{"compound": "ordered HfZr₅Al₀.₅Ga₀.₅Sb₂", "space_group": "Imm2", "method": "DFT-r2SCAN", "mean nearest-neighbour (NN) distance of aluminum for a coordination number of 6 [Å]": 2.722}